When the neutral rubidium vacancy (VRb) in Rb2PdAgF6 (space group I4/mmm) (30-atom supercell) is calculated with HSE06 hybrid DFT (remark: doubtful: the run may have ended in a false, metastable or unconverged electronic or spin state), the N(E) within ~0.4 eV of E_F is 0.248 states/eV per atom.